Within r²SCAN, tetragonal Sr2IrZnGe6 (P4mm) is found to have a density of 6.96 g/cm³, an energy above competing phases of 44 meV/atom, a cohesive energy of 3.98 eV/atom and a states at Fermi level of 0.27 per eV per atom.

Within r²SCAN, CsNdZnTe3 (Cmcm) is found to have a density of 5.20 g/cm³. As measured, CsNdZnTe3 (Cmcm) has a density of 5.45 g/cm³ (orthorhombic, 153 K, calculated from X-ray cell).

Within optB86b-vdW, trigonal MoTeS (P-3m1) is found to have a density of 6.50 g/cm³, an energy above competing phases of 77 meV/atom and a states at Fermi level of 0.06 per eV per atom.

Within r²SCAN+rVV10, cubic PoO2 (Fm-3m) is found to have a density of 9.95 g/cm³, an energy above competing phases of 55 meV/atom and a cohesive energy of 3.82 eV/atom. Experimentally, it has a density of 8.9 g/cm³.

orthorhombic TlAsO2 (Pca2_1) was studied in r²SCAN+rVV10, where its density equals 7.08 g/cm³, its energy above competing phases equals -9 meV/atom and its cohesive energy equals 3.95 eV/atom.

orthorhombic Ag2AsSe3 (Imm2) was studied in r²SCAN+rVV10, where its density equals 5.80 g/cm³, its energy above competing phases equals 54 meV/atom, its cohesive energy equals 2.99 eV/atom and its states at Fermi level equals 0.48 per eV per atom.

NaSc3Se4 (P63/mmc) was studied in r²SCAN, where its density equals 4.52 g/cm³, its energy above competing phases equals 24 meV/atom, its cohesive energy equals 4.72 eV/atom and its states at Fermi level equals 0.46 per eV per atom.

Within r²SCAN, rhombohedral NaVO2 (R-3m) is found to have a density of 4.26 g/cm³ and an energy above competing phases of -45 meV/atom.